First-principles data

At the r2SCAN level, an extra K atom in amorphous TaC (relaxed from the largest voids, mean over sites) (remark: not checked against measurements; a learned potential made the glass; an estimate, as the glass settled further at some sites; the glass settled further at some sites) shows a formation energy in the K-rich limit (bulk K reference) of 2.31 eV.
At the rev-vdW-DF2 on r2SCAN+rVV10 geometries level, one Kr atom in InGaZnO4 in non-crystalline form (lowest-energy interstitial site of one cell, centre 1.67 Å from the nearest pristine host atom, shortest contact with the host Kr···O 2.75 Å) (remark: not checked against measurements; a learned potential made the glass; bonds of the glass change; the energy may include a settling of the glass) shows an incorporation energy relative to the isolated gas species (negative if bound) of 1.84 eV.
According to r2SCAN, Al on Si's site in RuSi [Pm-3m] (remark: not checked against measurements) has a dissolution energy of Al with elemental bulk Al and Si as reference states of -0.89 eV.
At the r2SCAN level, a vanadium-for-Ni substitution in orthorhombic nickel monosilicide [Pnma] (element-rich limits at μ_i = μ_i(pure element) or where a vacancy formation energy reaches zero, other compounds neglected) (remark: not checked against measurements) shows a solution energy of V under Ni-rich conditions, relative to bulk V of 1.19 eV and a solution energy of V under Si-rich conditions, relative to bulk V of 0.24 eV.
At the optB86b-vdW on r2SCAN geometries level, Sb on Al's site in Mo3Al [Pm-3n] (rich limits set by the pure elements or spontaneous vacancies, ignoring other compounds) (remark: not checked against measurements) shows a solution energy of Sb under Mo-rich conditions, relative to bulk Sb of 0.30 eV and a solution energy of Sb under Al-rich conditions, relative to bulk Sb of 1.21 eV.
At the HSE06 on r2SCAN geometries level, an extra Ni atom in amorphous SnO2 (charge +2, Fermi level at mid-gap, mean over cells' lowest sites) (remark: not checked against measurements; a learned potential made the glass; charge or spin leaves the guest in some cells; an electronic state is unsure) shows an E_sol (ref. free Ni atom) of -7.51 eV.
At the DD-PBE0 on r2SCAN geometries level, an extra W atom in amorphous HfO2 (charge +4, Fermi level at mid-gap, mean over cells' lowest sites) (remark: not checked against measurements; a learned potential made the glass; an electronic state is unsure) shows an E_sol (ref. free W atom) of -6.85 eV.
At the r2SCAN+rVV10 on rescaled r2SCAN geometries level, Cl_i in tetragonal TiAlN2 [I41/amd] (minimum-energy position, for HCl decomposing to dissolved Cl and free H2) (remark: not checked against measurements; the small cell strains the interstitial, raising its energy) shows a solution energy E_sol excluding zero-point energy of 8.37 eV and a heat of solution with the ZPE correction calculated in r2SCAN of 8.39 eV.
At the PBEsol on rescaled r2SCAN geometries level, Cl trapped at a vacancy of Ni in Ni2Si [Pnma] (the lowest of the inequivalent Ni sites, Cl next to 8 Ni, one Si atom moved from its own site to a site of Ni, including the vacancy's formation, Cl taken from Cl2 gas, removed Ni referred to the pure element) (remark: not checked against measurements) shows a solution energy E_sol excluding zero-point energy of 4.67 eV and a heat of solution with the ZPE correction calculated in r2SCAN of 4.69 eV.
According to r2SCAN on r2SCAN+rVV10 geometries, one He atom in La2Si2O7 in non-crystalline form (lowest-energy interstitial site of one cell, centre 2.55 Å from the nearest pristine host atom, shortest contact with the host He···O 2.59 Å) (remark: not checked against measurements; a learned potential made the glass) has an incorporation energy relative to the isolated gas species (negative if bound) of 0.11 eV.
According to PBEsol on r2SCAN geometries, Si_Al in tetragonal Ru2Al3 [I4/mmm] (lowest of the nonequivalent sites, elemental-reference or zero-vacancy-energy bounds for the rich limits, equilibrium with other compounds disregarded) (remark: not checked against measurements) has a solution energy of Si under Ru-rich conditions, relative to bulk Si of -1.55 eV and a solution energy of Si under Al-rich conditions, relative to bulk Si of -0.44 eV.
At the r2SCAN+rVV10 on rescaled r2SCAN geometries level, F trapped at a vacancy of C in Ta2AlC [P63/mmc] (F next to 3 Ta and 3 Al, including the vacancy's formation, F taken from F2 gas, removed C referred to the pure element) (remark: not checked against measurements; a site further from the vacancy may bind it more) shows a solution energy E_sol excluding zero-point energy of 0.62 eV and a heat of solution with the ZPE correction calculated in r2SCAN of 0.66 eV.
At the RPBE on rescaled r2SCAN geometries level, the bound P–vacancy pair, with the vacancy on the W site, in hexagonal tungsten carbide [P-6m2] (P with 3 C and 1 W neighbors, incl. vacancy formation, μ_P from PH3 with H2 released, μ_W from pure W) (remark: not checked against measurements) shows a solution energy E_sol excluding zero-point energy of 5.54 eV and a heat of solution with the ZPE correction calculated in r2SCAN of 5.36 eV.
According to PBEsol on r2SCAN geometries, Sc_Ni in cubic nickel monoaluminide [Pm-3m] (remark: not checked against measurements) has a dissolution energy of Sc with elemental bulk Sc and Ni as reference states of 2.14 eV.
At the r2SCAN level, Hf_i in tetragonal Ta4N5 [I4/m] (remark: not checked against measurements; it pushes an atom of Ta off its site) shows a Hf defect formation energy (reference: elemental bulk Hf) of -0.82 eV.
At the RPBE on r2SCAN geometries level, Mo on Pd's site in Pd2Si [P-62m] (the lowest of the inequivalent sites, rich limits set by the pure elements or spontaneous vacancies, ignoring other compounds) (remark: not checked against measurements) shows a solution energy of Mo under Pd-rich conditions, relative to bulk Mo of 1.67 eV and a solution energy of Mo under Si-rich conditions, relative to bulk Mo of 0.68 eV.
At the RPBE on r2SCAN geometries level, Pd_C in trigonal tungsten semicarbide [P-31m] (lowest of the nonequivalent sites, elemental-reference or zero-vacancy-energy bounds for the rich limits, equilibrium with other compounds disregarded) (remark: not checked against measurements) shows a solution energy of Pd under W-rich conditions, relative to bulk Pd of 4.78 eV and a solution energy of Pd under C-rich conditions, relative to bulk Pd of 4.88 eV.
At the r2SCAN level, Cr_Si in tetragonal molybdenum disilicide [I4/mmm] (remark: not checked against measurements; may not be converged with the cell's size) shows a dissolution energy of Cr with elemental bulk Cr and Si as reference states of 2.27 eV.
At the optB86b-vdW on r2SCAN geometries level, In_i in cubic hafnium monocarbide [Fm-3m] (remark: not checked against measurements; it pushes an atom of C off its site) shows an In defect formation energy (reference: elemental bulk In) of 9.72 eV.
At the r2SCAN level, an extra Co atom in ordinary-density amorphous SiO2 built by bond switching (net charge -1, Fermi energy at midgap, cell average over ground-state sites) (remark: not checked against measurements; the glass is a bond-switching model) shows a formation energy in the Co-rich limit (bulk Co reference) of 4.90 eV and an E_sol (ref. free Co atom) of 0.28 eV.
At the DD-PBE0 on r2SCAN geometries level, an extra Mn atom in organosilicate glass (SiCOH) with one methyl group to each Si (net charge +1, Fermi energy at midgap, cell average over ground-state sites) (remark: not checked against measurements; the glass is a bond-switching model) shows an E_sol (ref. free Mn atom) of -0.91 eV.
At the RPBE on r2SCAN geometries level, Ca_Ti in hexagonal titanium silicocarbide [P63/mmc] (energetically preferred site among the inequivalent ones) (remark: not checked against measurements) shows a dissolution energy of Ca with elemental bulk Ca and Ti as reference states of 3.00 eV.
According to RPBE on r2SCAN geometries, Bi_B in hexagonal zirconium diboride [P6/mmm] (remark: not checked against measurements; may not be converged with the cell's size) has a dissolution energy of Bi with elemental bulk Bi and B as reference states of 9.92 eV.
According to PBEsol on r2SCAN geometries, Ca_Zr in cubic zirconium mononitride [Fm-3m] (remark: not checked against measurements) has a dissolution energy of Ca with elemental bulk Ca and Zr as reference states of 1.07 eV.